{"compound": "4H-silicon carbide", "system": "input structure in space group P63mc", "method": "GW (G₀W₀@PBE)", "calculated smallest direct gap [eV]": 4.276, "measured": "SiC (cubic, F-43m): smallest direct gap 6.0 eV (300 K)"}
{"compound": "AgCuNiSn", "space_group": "F-43m", "method": "GGA-PBEsol", "E_f [eV atom⁻¹]": 0.03}
{"compound": "CuAu-ordered Ga0.5Al0.5N", "system": "-2% axial strain in the [001] direction", "method": "GW (G₀W₀@PBE)", "calculated smallest direct gap [eV]": 4.396}
{"compound": "SnZrMg4O8", "space_group": "P2/m", "system": "+4.5% (001) biaxial strain", "method": "GGA-PBEsol", "average volume per atom [Å³/atom]": 12.0}
{"compound": "InB4Ge", "space_group": "Pmmm", "method": "rSCAN", "remark": "doubtful: it includes the strain energy of another functional's geometry", "E_f [eV atom⁻¹]": 0.59}
{"compound": "germanium (Ge)", "system": "under 8 GPa pressure", "method": "PBE+D3(BJ)", "bulk modulus K [GPa]": 101, "measured": "Ge (diamond, Fd-3m) at ambient pressure: bulk modulus 77.2 GPa (298 K)"}
{"compound": "Ba3Sr3Mn2N6", "space_group": "P-6", "system": "+4.5% biaxial strain in the (0001) plane", "method": "GGA-PBEsol", "electronic DOS in a window of about ±0.4 eV centered on the Fermi energy [states/eV per atom]": 0.448, "spin polarization near the Fermi level [%]": 55.87, "maximum local spin moment [Bohr magnetons]": 1.080, "E_strain [meV/atom]": 9.064, "average in-plane normal stress (+ tensile, − compressive) [GPa]": 1.336}
{"compound": "TaY3O7", "space_group": "C2221", "system": "-1.5% (001) biaxial strain", "method": "GGA-PBEsol", "distance from Ta to its farthest first-shell neighbor [Å]": 1.996, "perpendicular strain ε_⊥ along the (001) normal [%]": 1.101}
{"compound": "FeCo3", "space_group": "Pmmm", "method": "LDA", "electronic DOS in a window of about ±0.2 eV centered on the Fermi energy [states/eV per atom]": 0.946, "mean Fermi speed [10⁵ m/s]": 3.283, "spin polarization near the Fermi level [%]": -66.33, "maximum local spin moment [Bohr magnetons]": 2.581}
{"compound": "NiCoSi4", "space_group": "P4/mmm", "system": "-1.5% (001) biaxial strain", "method": "GGA-PBEsol", "average volume per atom [Å³/atom]": 12.5}
{"compound": "Ho6Sm2Ni5B12", "space_group": "C2/m", "method": "GGA-PBE", "E_f [eV atom⁻¹]": -0.35}
{"compound": "Al2GaInSb4", "space_group": "P-4m2", "method": "PET-OMat-S (machine-learned potential)", "bulk modulus K [GPa]": 43}